Simulation summary

With HSE06, we obtain for rhombohedral CaMnF6 (space group R-3, no. 148) a calculated band gap of 5.6 eV. Calculations on monoclinic CaInGe (space group C2/m, no. 12) with mBEEF yield a calculated band gap of 0.0 eV.